Formula  Symmetry  System  Theory  Result
FeCo6Ni2  -  thin film exposing the (001) face, thickness ≈ 10 Å, indices referred to the ordered cell, Mn substituted for the outermost Co  PBEsol  DOS within ~0.2 eV of E_F 1.226 states/eV per atom; spin polarization around the Fermi energy -48.96 %; largest local magnetic moment (spin contribution) 3.235 Bohr magnetons
Y3Si  -  thin film exposing the (010) face, thickness ~14 Å, Lu replacing the outermost Y atoms  rev-vdW-DF2  DOS within ~0.2 eV of E_F 1.149 states/eV per atom
HfVS2Se2  Cm  freestanding sheet, 2-layer  LDA  DOS within ~0.2 eV of E_F 0.567 states/eV per atom; spin polarization around the Fermi energy 77.35 %; largest local magnetic moment (spin contribution) 1.048 Bohr magnetons
Ti2MoAu  Fm-3m  (110) slab, 11.1 Å thick film  TM  DOS within ~0.2 eV of E_F 0.826 states/eV per atom
V2WRh  P4/mmm  (110) surface, 8.6 Å film  HISS+SOC  DOS within ~0.2 eV of E_F 0.505 states/eV per atom
Pt4NiAg  P4/mmm  (101) slab, 8.0 Å thick film  HISS  DOS within ~0.2 eV of E_F 0.312 states/eV per atom; spin polarization around the Fermi energy -11.03 %; largest local magnetic moment (spin contribution) 1.532 Bohr magnetons
Fe6Ga2Al  C2/m  -  HSE06  DOS within ~0.2 eV of E_F 0.225 states/eV per atom; spin polarization around the Fermi energy -16.65 %; largest local magnetic moment (spin contribution) 2.919 Bohr magnetons
L10 CoNi  -  (110) slab, 6.9 Å thick film  TM  DOS within ~0.2 eV of E_F 1.075 states/eV per atom; spin polarization around the Fermi energy -70.75 %; largest local magnetic moment (spin contribution) 1.958 Bohr magnetons
TiPd4  I4/m  (001) slab, 5.8 Å thick film  r2SCAN+SOC  DOS within ~0.2 eV of E_F 0.631 states/eV per atom
Hf3Ta2Se10  C2/m  freestanding sheet, 2-layer  r2SCAN+rVV10  DOS within ~0.2 eV of E_F 0.311 states/eV per atom
ZrIn2  -  thin film exposing the (001) face, thickness ~14 Å, Al replacing the outermost In atoms  r2SCAN  DOS within ~0.2 eV of E_F 0.372 states/eV per atom
Sc5ZrP6  C2/m  (010) slab, 11.1 Å thick film  HSE06  DOS within ~0.2 eV of E_F 0.186 states/eV per atom